DFT results

Q: What does r²SCAN give for the Mg-Au-Ga compound Mg$_{5}$Au$_{2}$Ga$_{5}$ (C2/m, No. 12)?
A: The electronic density of states N(E$_{F}$) with SO coupling is 0.29 per eV per atom.

Q: What does r²SCAN give for ytterbium copper germanide (Yb$_{2}$CuGe$_{6}$) (Amm2, No. 38)?
A: The ΔH$_{f}$ is -0.36 eV/atom.

Task: estimate the r2SCAN+rVV10 result for strontium praseodymium copper selenide (SrPrCuSe$_{3}$) (Pnma, No. 62).
Answer: m$_{e}$* (DOS) 0.72 m_0, effective DOS N$_{c}$ (T = 300 K) 1.5e+19 per cm³, gap to the next-higher conduction band 0.22 eV, hole effective mass 1.2 m_0, valence-band density-of-states effective mass 1.6 m_0 and hole effective density of states (Nv) at 300 K 5.3e+19 per cm³

Q: What does r²SCAN give for YMgAg6 (C2/m)?
A: The ΔH$_{f}$ is -0.16 eV/atom.

Task: estimate the r²SCAN result for Hf2GeAs (R-3m).
Answer: Fermi-level DOS projected onto Hf 5d orbitals (per eV per Hf atom) 0.58, Fermi-level DOS projected onto Ge 4s orbitals (per eV per Ge atom) 0.010, Fermi-level DOS projected onto Ge 4p orbitals (per eV per Ge atom) 0.13, Fermi-level DOS projected onto As 4s orbitals (per eV per As atom) 0.008 and Fermi-level DOS projected onto As 4p orbitals (per eV per As atom) 0.13

Task: estimate the r²SCAN result for BaSr2Mg (I4/mmm).
Answer: absolute value of the nuclear quadrupole coupling constant of magnesium 1.23 MHz and highest-frequency Mg NQR line 0.369 MHz

Task: estimate the r2SCAN+rVV10 result for SrCaAuBi (F-43m).
Answer: energy offset between the first and second valence bands 1.14 eV

Task: estimate the r²SCAN result for sodium lithium protactinium oxide (NaLi$_{3}$Pa$_{4}$O$_{12}$) (Im$\bar{3}$, No. 204).
Answer: energy above the convex hull 79 meV atom⁻¹, energy of cohesion 6.58 eV/atom, crystallographic density D$_{x}$ 7.08 g/cm^3 and formation energy with SOC -3.334 eV/atom

Task: estimate the r²SCAN result for titanium niobium boride (Ti$_{3}$NbB$_{4}$) (Pm, No. 6).
Answer: modulus of elasticity in shear 203 GPa, modulus of elasticity 470 GPa, transverse contraction ratio 0.16, crystallographic density D$_{x}$ 5.37 g/cm^3, bulk modulus (K) 228 GPa and universal anisotropy index A^U 0.09

Q: What does r2SCAN shifted to the HSE06 gap give for zinc palladium fluoride (ZnPdF$_{6}$) (R$\bar{3}$, No. 148)?
A: The ordinary refractive index at 589 nm is 1.90 and the index of refraction for c-polarized light (589 nm) is 1.94.

Q: What does r2SCAN+rVV10 shifted to the HSE06 gap give for CuSb2Xe2F16 (P21/c)?
A: The n(0) is 1.50, the high-frequency dielectric constant is 2.24, the n at 589 nm is 1.51, the long-wavelength birefringence is 0.158, the birefringence value (Δn) at λ = 589 nm is 0.169 and the V-number is 56.

Q: What does r²SCAN give for WMo4Si3 (I4/mcm)?
A: The real part of the dielectric function at 633 nm is 0.88 and the imaginary part of the dielectric constant at a wavelength of 633 nm is 20.

Task: estimate the r²SCAN result for calcium technetium fluoride (CaTcF$_{6}$) (P312, No. 149).
Answer: energy above the convex hull 6 meV atom⁻¹, energy of cohesion 4.85 eV/atom and crystallographic density D$_{x}$ 3.55 g/cm^3

Task: estimate the r2SCAN+rVV10 result for Y$_{2}$TeSe$_{2}$ (Immm, No. 71).
Answer: C44 10.7 GPa, C55 36.0 GPa and C66 24.1 GPa

Q: What does r²SCAN give for Cu2In2TeS3 (C2)?
A: The band gap pressure coefficient is 39.8 meV/GPa, the theoretical hydrostatic deformation potential of the gap (dE_g/dlnV) is -2.62 eV, the theoretical logarithmic volume derivative of the minimum direct bandgap is -2.62 eV and the bulk modulus (K) is 65.7 GPa.

Q: What does r²SCAN give for the Ru-Zn-Sn compound Ru$_{2}$ZnSn (Fm$\bar{3}$m, No. 225)?
A: The reflectance at 450 nm is 45 %, the reflectance at 550 nm is 45 %, the reflectance at 633 nm is 34 % and the reflectance at 650 nm is 31 %.

Task: estimate the r2SCAN+rVV10 result for Fr$_{2}$TlSbBr$_{6}$ (Fm$\bar{3}$m, No. 225).
Answer: energy offset between the first and second valence bands 2.32 eV

Q: What does r²SCAN give for manganese phosphide (Mn$_{5}$P$_{4}$) (I4/m, No. 87)?
A: The normalized volume derivative of the magnetic moment, (V/M)(dM/dV) is 1.08 and the bulk modulus (K) is 43.3 GPa.

Task: estimate the r²SCAN result for the Y-Ni-Al compound YNiAl (P$\bar{6}$2m, No. 189).
Answer: ΔH$_{f}$ -0.59 eV/atom

Q: What does GW (G0W0@r2SCAN) give for tetragonal β-bismuth oxide?
A: The theoretical direct band gap is 2.93 eV, the quasiparticle weight at the valence band maximum is 0.76, the Z$_{CBM}$ is 0.82, the theoretical fundamental gap including spin–orbit effects is 2.77 eV and the theoretical direct band gap with SOC is 2.77 eV.
In the lab, Bi2O3 (P-421c) shows a band gap of 2.58 eV (β, tetragonal).

Q: What does r2SCAN+rVV10 give for cesium rubidium calcium bromide (CsRb$_{2}$Ca$_{2}$Br$_{7}$) (I4/mmm, No. 139)?
A: The m$_{e}$* (DOS) is 0.39 m_0, the effective DOS N$_{c}$ (T = 300 K) is 6.1e+18 per cm³, the gap to the next-higher conduction band is 0.18 eV, the hole effective mass is 3.4 m_0, the valence-band density-of-states effective mass is 4.3 m_0 and the hole effective density of states (Nv) at 300 K is 2.2e+20 per cm³.

Q: What does r2SCAN+rVV10 give for cesium manganese zirconium sulfide (CsMnZrS$_{3}$) (Cmcm, No. 63)?
A: The average Cs Bader charge is 0.81 e, the average Mn Bader charge is 1.02 e, the average Zr Bader charge is 1.99 e and the average S Bader charge is -1.27 e.

Task: estimate the r2SCAN+rVV10 result for C6H34B20N2O2 (P-1).
Answer: NN H–N separation 1.02 Å, NN C–H separation 1.09 Å, NN H–B separation 1.18 Å, NN C–O separation 1.23 Å, NN B–N separation 1.54 Å and d$_{NN}$(B–B) 1.68 Å

Q: What does r2SCAN+rVV10 give for the Sr-Pd-Au-Bi compound Sr$_{2}$Pd$_{3}$AuBi$_{4}$ (P$\bar{4}$m2, No. 115)?
A: The reflectance at 450 nm is 41 %, the reflectance at 550 nm is 42 %, the reflectance at 633 nm is 51 % and the reflectance at 650 nm is 53 %.